Simulation summary

| formula | space group | case | theory | remark | result |
|---|---|---|---|---|---|
| a-Al2O3 with an OH site density of 7.2 sites/nm² | - | WOCl4 adsorbed, surface cell area 1.11 nm² | r²SCAN+rVV10 | includes a surface proton's move; one patch of a glass that a learned potential made; the slab has a lower form | μ_cell(after adsorption) − μ_cell(before adsorption), positive for the positive end outward -0.29 e Å; ZPE correction to the adsorption energy 0.08 eV; harmonic adsorption entropy at 250 °C and 1 bar -194 J/(mol K) |
| cyclo[C(CHCH)CHCHCHCHCH]* → cyclo[C(CHC)CHCHCHCHCH]* + H* on Ru(10-15) | - | - | harmonic transition-state theory on optB88-vdW//rev-vdW-DF2 | the same calculation in rev-vdW-DF2 missed its lab check on barriers | log10 of the forward rate constant in s⁻¹ at 200 °C 9.9; log10 of the forward rate constant in s⁻¹ at 300 °C 10.6; log10 of the forward rate constant in s⁻¹ at 400 °C 11.1; log10 of the reverse rate constant in s⁻¹ at 300 °C, per site at unit coverages 5.5 |
| hydroxylated rutile SnO2(110), with 4.7 terminal OH and 4.7 bridging OH per nm², after replacing 4.7 OH per nm² by Cl | - | 1.29 nm² supercell | r²SCAN+rVV10 | sensitive to the slab's thickness | q_Cl from Bader charge analysis, averaged over added Cl with 1 Sn in the first coordination shell -0.59 e; mean length of the Cl-Sn bonds formed by added Cl with Sn coordination number 1 2.384 Å |
| freestanding (001)-oriented tetragonal ZrO2 (P42/nmc) thin film with a thickness of 6 cation layers | - | indexed using lattice parameters 3.6, 3.6 and 5.2 Å, applied biaxial strain of +1.5%, nothing adsorbed | one-shot HSE06 on r²SCAN+rVV10 orbitals and geometries | this method missed its lab check; it may have no barrier to the lower form; only metastable; the k-mesh can miss a band edge | ionization energy from the bulk VBM averaged over both surfaces 8.58 eV |
| w-GaN:In with In at 8.33% of cation sites | - | (0001) thin film under 0% biaxial strain, one quasirandom Ga44In4N48 supercell | r²SCAN+rVV10 | not checked against measurements | thickness-mode electromechanical coupling coefficient kt² 1.9 % |
| ZrHfO4 | Pc | V_{O}–C_{O} center, orthorhombic (polar), alternately stacked (001) planes of Hf and Zr, defect charge +2, first site: O–Hf 2.04–2.14 Å (×2) and O–Zr 2.17 Å (×1), second site: O–Zr 2.03–2.16 Å (×2) and O–Hf 2.13 Å (×1) | r2SCAN meta-GGA | such values missed their lab check, which had only other elements; the frozen core may make Hf's shifts 10 to 20% too large | Hf 4f initial-state CLS (binding-energy scale, perfect-crystal reference) of one atom at a distance of 1.8 Å from the defect centre -0.19 eV; Hf 4f initial-state CLS (binding-energy scale, perfect-crystal reference) of one atom at a distance of 2.7 Å from the defect centre 0.02 eV |
| gaseous La(CF3)2 | - | name: bis(trifluoromethyl)lanthanum | ωB97M-V//ωB97X-D3(BJ) | the neutral has a lower form | change in cation energy upon geometry optimization from the neutral structure (cation rearranges) -1.77 eV; energy of the relaxed, rearranged anion relative to the anion at the neutral geometry -2.01 eV |
| Cl substituting for Ni at the (111) twin boundary in MnP-type NiSi | - | one solute atom per 1.14 nm² | r2SCAN meta-GGA | not checked against measurements | energy change on moving the solute from a substitutional site in bulk NiSi to the most stable segregation site -1.81 eV |
| 5L-WS2 in the AbA/CaC/AcA/CbC/BcB stacking configuration | - | registry given bottom first, anions in caps | r²SCAN+rVV10 | not checked against measurements | areal binding energy per interlayer interface 22.52 meV/Å²; potential step (top vacuum minus bottom vacuum) -1.0 mV; vertical 2D polarization (up is positive) -0.009 pC/m |
| supported cluster of 4 cobalt atoms on bare β-Mo2N(001) | - | most stable flat-lying geometry | DFT (PBEsol) | - | minimum Co-Co interatomic distance in the cluster 2.34 Å; nearest-neighbor distance to a surface N atom 1.83 Å; net Bader charge of the cluster -0.41 e; net Hirshfeld spin moment of the cluster 5.0 μB; cluster adhesion energy referenced to the unrelaxed gas-phase cluster in its supported shape (positive means bound) 10.78 eV |
| F_O in a-InGaZnO4 (cooling rate 3 K/ps) | - | on O site, pre-defect bond distances to Ga/Zn/In = 1.87/2.06/2.12 Å | r2SCAN meta-GGA | a learned potential made the glass; not checked against measurements; one site in one model; includes a lasting rearrangement of the glass | transition level (+1/-1) below Ec -0.96 eV |
| individual Ru adatom on Cu(100) in the presence of 0.25 ML of coadsorbed O | - | - | RPBE | not checked against measurements; a lower site may have been missed; the adatom is metastable, as it's lower once it enters or rearranges the surface; it may sink or react before it hops; functionals disagree on its spin; the added element's arrangement is assumed | lowest hopping diffusion barrier 0.657 eV |
| additional aluminum atom in the amorphous Ta2O5 matrix | - | q = +3, EF = Eg/2 above the VBM, average of the lowest-energy sites of all cells | r²SCAN+rVV10 on r²SCAN geometries | not checked against measurements; a learned potential made the glass | incorporation energy with respect to bulk Al -5.60 eV; solution energy relative to a free Al atom -9.33 eV |
| diamond cubic Si | Fd-3m | Pt_{Si}–C_{Si} center, charge -1, Cs but nearly C3v symmetry, local vibrational mode: the highest of 2 | RPBE at r²SCAN's lattice | - | vibrational wavenumber in the harmonic approximation using a cell with 64 sites and a single k point 665 cm⁻¹ |
| decomposition of chemisorbed or physisorbed SiClF3 to surface-bound SiF3 and Cl on Co/Si-terminated CoSi(100) | - | - | harmonic transition-state theory on optB88-vdW//rev-vdW-DF2 | the same calculation in rev-vdW-DF2 missed its lab check on barriers; DFT didn't follow the whole path | log10 of the forward rate constant in s⁻¹ at 200 °C 7.7; log10 of the forward rate constant in s⁻¹ at 300 °C 8.4; log10 of the forward rate constant in s⁻¹ at 400 °C 9.0; log10 of the reverse rate constant in s⁻¹ at 300 °C, per site at unit coverages -0.3; log10 of the reactive sticking probability at 300 °C -3.7 |
| a-SiO2 with an OH site density of 4.1 sites/nm² | - | reaction [C2H3O2]* + AlMe3 → Me* + [C2H3O2]AlMe2 (AlMe3 = trimethylaluminium) at a full inhibitor layer of acetic acid (bound by AcOH + OH* → C2H3O2* + H2O; 3.4 per nm²), A = 1.45 nm², P = 10 Pa | transition-state theory on HSE06-D3(BJ)//r²SCAN+rVV10 | not checked against measurements; from a constrained structure, not a true saddle; one patch of a glass that a learned potential made; the slab has a lower form; with estimated vibrations | log10(net TOF / s⁻¹) at 150 °C, without competing reactions -2.4; log10(net TOF / s⁻¹) at 250 °C, without competing reactions -2.2; log10(net TOF / s⁻¹) at 350 °C, without competing reactions -2.1 |
| amorphous InZnO_x (In/Zn = 2/1) | - | In atom (bonded to 5 O; 3.99 Å from the defect) at an O vacancy holding one H (charge -1; as H on metal; the missing O was bonded to 3 In and 1 Zn; nearest metals Zn at 1.8 Å, In at 1.8 Å, In at 2.2 Å, Zn at 2.9 Å and In at 3.2 Å) | r2SCAN meta-GGA | not checked against measurements; a learned potential made the glass; it may ionize in a larger cell; metals trap two of the electrons, and in HSE06 such forms are almost never as stable as charge +1; without the cell's charged background, about 0.2 eV higher per unit of positive charge; with the core hole its sign may differ | initial-state indium 1s core-electron binding energy minus its mean value in the film without defects -0.16 eV; In 1s BE shift (initial state only, same atom, defective minus pristine) 0.09 eV |
| wurtzite AlN | - | Pt_{Al}, 1×10^20 uncharged defects per cm³, each with 3 unpaired electrons, mean over directions | HSE06 (partly with r²SCAN force constants) + T-matrix and Boltzmann transport | the same calculation in r2SCAN missed its lab check; leaves out scattering by the defect's spin or reorientation | κ_lat(200 K) 149 W/m·K; κ_lat(400 K) 101 W/m·K; κ_lat(600 K) 74.6 W/m·K |
| amorphous HfO2 with 6.7 OH per nm² | - | bis(dimethylamino)dimethylsilane adsorbed, 1.19 nm² cell | transition-state theory on ωB97M-V//r²SCAN+rVV10 | not checked against measurements; one patch of a glass that a learned potential made | Arrhenius activation energy for molecular desorption (250 °C) 1.25 eV; log10 of the molecular desorption rate constant in s⁻¹ at 150 °C 5.0; log10 of the molecular desorption rate constant in s⁻¹ at 250 °C 7.8; log10 of the molecular desorption rate constant in s⁻¹ at 350 °C 9.7; log10 of the molecular desorption rate constant in s⁻¹ at 450 °C 11.1 |
| a regular Si-Si bond near the interface of nitrided SiO2 on Si(001) | - | 1.2 Å into the Si from interface 1, total charge 0, reaction: Si-Si + NH3 → Si-NH2 + H-Si | r2SCAN meta-GGA | one path at one site in one model; not checked against measurements | energy of the reaction-path starting point relative to the neutral site and NH3 at infinite separation -0.05 eV; apparent activation energy relative to the separated neutral site and gas-phase NH3 2.04 eV; EFS relative to neutral site + NH3(g) 0.62 eV |
| gas-phase dissociative ionization e⁻ + thiophene → C4H3S⁺ (SMILES [c]1ccsc1) + H + 2 e⁻ | - | - | B2GP-PLYP-D3(BJ)//ωB97X-D3(BJ) | not checked against measurements; a ground state's spin is unsure | minimum energy thermochemically required for the reaction at 0 K 13.55 eV |
| alpha-AlF3 | - | Mg_{Al} | HSE06 hybrid DFT | a lower state may be missing; the host's gap may be too narrow; not checked against measurements | acceptor level (0/-1) above Ev 1.22 eV; acceptor level (0/-1) below Ec 9.31 eV |
| WSi2 | I4/mmm | C11b, [100](011) shear, all other σij = 0 | r2SCAN meta-GGA | past the first instability in r2SCAN | Cauchy shear stress at 17.5% shear strain 28.5 GPa; Cauchy shear stress at 19.2% shear strain 27.6 GPa; Cauchy shear stress at 21% shear strain 25.6 GPa |
| InBa | Cmcm | r2SCAN cell and atomic positions, with b > a > c | r²SCAN + Boltzmann transport with a constant relaxation time | this method missed its lab check on Hall coefficients for a constant mean free path; the mean Hall coefficient's sign depends on the scattering that is assumed | initial slope dρ_H/dB of the ordinary Hall resistivity for B ∥ a at 295 K (negative if electron-like) -10.6 ×10⁻¹⁰ m³/C; 295 K ordinary Hall coeff. (low field, B along b, − for electrons, + for holes) 1.32 ×10⁻¹⁰ m³/C; ordinary Hall resistivity per unit field ρH/B at 295 K for weak B along c (negative for electron-like conduction) -19.5 ×10⁻¹⁰ m³/C; direction-averaged ordinary low-field Hall coefficient RH at 295 K (negative for electrons) -9.60 ×10⁻¹⁰ m³/C |
| In-doped layered hexagonal AlN (16.7% of cation sites, layers held flat) | - | in-plane lattice fixed to that of wurtzite (0001) at -3% biaxial strain, one Al40In8N48 special quasirandom structure | r²SCAN+rVV10 | not checked against measurements | relative energy (wurtzite film = 0) 723.3 meV per formula unit |
| amorphous In-Ga-Zn oxide (In:Ga:Zn = 4:2:3) | - | nearest metal to an H on metal at an O vacancy holding one H (charge +1) | HSE06 ΔSCF on r²SCAN geometries | not checked against measurements; a learned potential made the glass | site-to-site variation (1σ) in the In 3d core-level shift across the 7 sites where the atom in question is In 0.36 eV |
| neutral Be atom interacting with a neutral Cr atom in vacuum | - | lowest electronic state found, relative to the separated-atom limit | scalar-relativistic LDA | not checked against measurements | E_int at R = 0.7 Å 81.38 eV; E_int at R = 0.8 Å 46.92 eV; E_int at R = 0.9 Å 27.39 eV; E_int at R = 1 Å 16.64 eV; E_int at R = 1.1 Å 10.84 eV; E_int at R = 1.2 Å 7.564 eV |
| Chevrel-phase Mo3Se4 | - | r2SCAN lattice parameters and atomic positions | LAK | - | ρλ along the a axis at constant λ 70.0 ×10⁻¹⁶ Ω m²; (ρ₀λ)_c, constant mean free path 105 ×10⁻¹⁶ Ω m²; ρλ (constant λ, from direction-averaged σ) 78.8 ×10⁻¹⁶ Ω m² |
| a Si dangling bond (backed by three N) with added S near the interface of SiO2 on Si3N4 | - | 2.0 Å into the amorphous Si3N4 from interface 1 | HISS | one site in one model; a lower structure may be missing; the passivant also bonds to other atoms; the same calculation in HSE06 missed its lab check | Et − Ev (+1/0), a-Si3N4 1.32 eV |
| the gas-phase dissociative electron attachment e⁻ + IrO2Cl → IrOCl + O⁻ | - | - | ωB97M-V//ωB97X-D3(BJ) | not checked against measurements; unsure, as CCSD(T) disagrees | minimum energy thermochemically required for the reaction at 0 K 3.09 eV |
| aqueous cleavage of the Si-O bond of Si(OH)-O at a corner of the cage Si4O6, whose other corners bear H (a cluster model of SiO2) by OH⁻ | - | explicit solvation by 3 further H2O, 1 mol dm⁻³ etchant, by an associative mechanism | PBE0-D3(BJ)/SMD//B3LYP-D4 | this method missed its lab check; the change with temperature is unreliable | lg(k/s⁻¹) per bond from Eyring theory at 80 °C and c(etchant) = 1 mol/L 3.1 |
| extra Al atom in OSG (SiCOH) with a CH3:Si ratio of 1:3 | - | q = +2, EF = Eg/2 above the VBM, average of the lowest-energy sites of all cells | r2SCAN meta-GGA | not checked against measurements; the glass is a bond-switching model | incorporation energy with respect to bulk Al 3.25 eV; solution energy relative to a free Al atom -0.33 eV |